Computed values

With GFN1-xTB (tight binding), we obtain for a boron dopant on a carbon site (site 7 of 8) in ordered Sn0.125Si0.875C (No. 160) (12.5% B-doped) a calculated ε(lowest unoccupied) − ε(highest occupied) of 0.000 eV.
With PBE+D3, we obtain for a nitrogen dopant on a phosphorus site in CuAu-ordered GaP0.5As0.5 (No. 115) (25% N-doped) a calculated ε(lowest unoccupied) − ε(highest occupied) of 0.000 eV.